Simulation summary

We ran HSE06 on CuAsTe (Pmn21) and found that its density of states within about 0.2 eV of the Fermi energy is 0.372 states/eV per atom. We ran PBEsol on WHfNbO6 (P1) and found that its density of states within about 0.2 eV of the Fermi energy is 0.447 states/eV per atom. We ran HSEsol on ZnCuSr2 (R3m) (+2.4% [11-20] uniaxial strain) and found that its density of states within about 0.2 eV of the Fermi energy is 0.584 states/eV per atom and its ⟨v_F⟩ is 5.829 10⁵ m/s. We ran WC on NbNi4 (I4/m) and found that its density of states within about 0.2 eV of the Fermi energy is 1.190 states/eV per atom. When In3AlN3Sb (Pmm2) is calculated with optB88-vdW, the density of states within about 0.2 eV of the Fermi energy is 0.141 states/eV per atom. When NiCa4 (Pm-3m) is calculated with LDA, the density of states within about 0.2 eV of the Fermi energy is 0.683 states/eV per atom. We ran optB88-vdW on Ga2Cu2ZrY (P-6m2) and found that its density of states within about 0.2 eV of the Fermi energy is 0.763 states/eV per atom. When In2Ti2N (R-3m) is calculated with r2SCAN, the density of states within about 0.2 eV of the Fermi energy is 0.537 states/eV per atom. We ran GAM on BiNiIn2AgSb (C2) (P = 2 GPa) and found that its density of states within about 0.2 eV of the Fermi energy is 0.503 states/eV per atom. When Re2TaTi (Pmmm) is calculated with PBEsol, the density of states within about 0.2 eV of the Fermi energy is 0.511 states/eV per atom, the ⟨v_F⟩ is 5.986 10⁵ m/s, the G_VRH is 115.4 GPa, the E_Hill is 303.7 GPa, the isotropically averaged Drude plasma energy is 6.506 eV and the directionally averaged resistivity–mean free path product is 8.924 10⁻¹⁶ Ω m². When Ca2CdNSb (P4/mmm) is calculated with PBEsol, the density of states within about 0.2 eV of the Fermi energy is 0.099 states/eV per atom, the G_VRH is 46.66 GPa, the E_Hill is 113.9 GPa, the C11 is 129.3 GPa, the C12 is 22.90 GPa and the C13 is 45.59 GPa. We ran GAM on WZr4 (I4/m) and found that its density of states within about 0.2 eV of the Fermi energy is 1.413 states/eV per atom. We ran r2SCAN on CuCa2N2 (I4/mmm) and found that its density of states within about 0.2 eV of the Fermi energy is 0.686 states/eV per atom, its isotropically averaged Drude plasma energy is 2.675 eV, its in-plane Drude plasma frequency is 2.775 eV, its c-axis Drude plasma frequency is 2.461 eV, its directionally averaged resistivity–mean free path product is 18.08 10⁻¹⁶ Ω m² and its bulk resistivity × MFP, basal plane is 17.41 10⁻¹⁶ Ω m². We ran HSEsol on RhRu (Pmma) and found that its density of states within about 0.2 eV of the Fermi energy is 0.820 states/eV per atom and its ⟨v_F⟩ is 5.205 10⁵ m/s. We ran optB88-vdW on Mn5Ga (Cmmm) and found that its density of states within about 0.2 eV of the Fermi energy is 1.036 states/eV per atom, its spin polarisation in the vicinity of the Fermi level is 36.73 % and its largest atomic spin magnetic moment is 2.566 Bohr magnetons. We ran PBEsol on In2RhLi (Fm-3m) and found that its density of states within about 0.2 eV of the Fermi energy is 0.367 states/eV per atom, its ⟨v_F⟩ is 9.075 10⁵ m/s, its isotropically averaged Drude plasma energy is 7.033 eV and its directionally averaged resistivity–mean free path product is 9.339 10⁻¹⁶ Ω m². We ran LDA on CuSiAsTe (R3m) and found that its density of states within about 0.2 eV of the Fermi energy is 0.279 states/eV per atom and its ⟨v_F⟩ is 4.165 10⁵ m/s. When CuIrTa (Imm2) is calculated with r2SCAN, the density of states within about 0.2 eV of the Fermi energy is 0.496 states/eV per atom, the ⟨v_F⟩ is 4.891 10⁵ m/s, the isotropically averaged Drude plasma energy is 4.979 eV and the directionally averaged resistivity–mean free path product is 11.11 10⁻¹⁶ Ω m². We ran TPSS on LiRh2Zr (P4/mmm) ([110], [001] shear strain component = +2.4%) and found that its density of states within about 0.2 eV of the Fermi energy is 0.457 states/eV per atom, its ⟨v_F⟩ is 5.038 10⁵ m/s, its E_strain is 1.958 meV per atom and its shear stress is 1.748 GPa. When WSnS2Se2 (Cm) is calculated with SCAN+rVV10, the density of states within about 0.2 eV of the Fermi energy is 0.312 states/eV per atom. We ran HSE06 on Ni3SrSi2 (P6/mmm) and found that its density of states within about 0.2 eV of the Fermi energy is 0.576 states/eV per atom. We ran optB86b-vdW on AlGa2Ni2 (P-3m1) and found that its density of states within about 0.2 eV of the Fermi energy is 0.273 states/eV per atom. We ran PBEsol on AuMgBa (P-6m2) and found that its density of states within about 0.2 eV of the Fermi energy is 0.638 states/eV per atom, its ⟨v_F⟩ is 5.206 10⁵ m/s, its G_VRH is 6.23 GPa, its E_Hill is 17.61 GPa, its C11 is 52.49 GPa and its C12 is 47.81 GPa. We ran optB86b-vdW on SrZnInGe2 (Imm2) and found that its density of states within about 0.2 eV of the Fermi energy is 0.303 states/eV per atom. When ScLaAs (P4/nmm) (constrained to the SrScAs lattice) is calculated with PBEsol, the density of states within about 0.2 eV of the Fermi energy is 1.449 states/eV per atom, the isotropically averaged Drude plasma energy is 2.931 eV, the in-plane Drude plasma frequency is 3.094 eV, the c-axis Drude plasma frequency is 2.572 eV, the directionally averaged resistivity–mean free path product is 12.90 10⁻¹⁶ Ω m² and the bulk resistivity × MFP, basal plane is 11.43 10⁻¹⁶ Ω m². We ran rVV10 on Ta2Te (P4/nmm) and found that its density of states within about 0.2 eV of the Fermi energy is 0.701 states/eV per atom. We ran optB88-vdW on Ir3Sr2Ge (R-3m) and found that its density of states within about 0.2 eV of the Fermi energy is 0.697 states/eV per atom. We ran PBEsol on InSrRb2 (P4/mmm) (remark: doubtful) and found that its density of states within about 0.2 eV of the Fermi energy is 1.274 states/eV per atom and its ⟨v_F⟩ is 2.481 10⁵ m/s. When Sn2HgNiY (I-4m2) is calculated with PBEsol, the density of states within about 0.2 eV of the Fermi energy is 0.318 states/eV per atom. We ran r²SCAN+SOC on In3Sc (Fm-3m) and found that its density of states within about 0.2 eV of the Fermi energy is 0.760 states/eV per atom and its ⟨v_F⟩ is 6.352 10⁵ m/s. When Pt2MoZr3Si3 (Amm2) is calculated with r2SCAN, the density of states within about 0.2 eV of the Fermi energy is 0.231 states/eV per atom. We ran PBEsol on IrBa2O4 (I4/mmm) ((110) biaxial strain, ε_∥ = +1%, ε_⊥ = 0) and found that its density of states within about 0.2 eV of the Fermi energy is 0.528 states/eV per atom, its E_strain is 2.656 meV per atom and its direction-averaged in-plane stress σ_ip (positive for tension) is 2.681 GPa.